Computed values

Nb(110) on HfO2(−111) (baddeleyite structure) by r2SCAN+rVV10 with HSE06 band edges -> electron barrier 1.66 eV
Pnma PdSi(111) on F-43m ZnTe(110) by r2SCAN+rVV10 with HSE06 band edges (remark: this method failed a lab check: a barrier's change between two metals on one substrate) -> electron barrier 1.38 eV, hole barrier 0.652 eV
La₀.₇Al₀.₃O₁.₅/4H-SiC heterojunction by r2SCAN with hybrid band edges (remark: a learned potential made the glass; this method failed a lab check: barrier for electrons) -> electron barrier 0.411 eV
film of cubic Fe(110) on rhombohedral B₆As(011̄2) by r2SCAN+rVV10 with HSE06 band edges (remark: this method failed a lab check: a barrier's change between two metals on one substrate) -> electron barrier 1.30 eV, hole barrier 2.09 eV